Calculated properties

[PET-OMat-S (machine-learned potential)] SrCaPtCuAl₄ (space group Pm): energy of mixing from Sr2PtCuAl4 and Ca2PtCuAl4 in the Amm2 structure = 6.001 meV/atom
[r²SCAN+SOC] ordered Sr₀.₅Ca₁.₅PtCuAl₄ (space group Cm) (remark: doubtful: it includes the strain energy of another functional's geometry): energy of mixing from Sr2PtCuAl4 and Ca2PtCuAl4 in the Amm2 structure = 7.325 meV/atom